Computed values

CsIrP in P4/nmm by r2SCAN+rVV10 -> calculated band gap including spin-orbit coupling 0.00 eV
RuPt in P4/nmm by DFT-r2SCAN -> calculated band gap including spin-orbit coupling 0.00 eV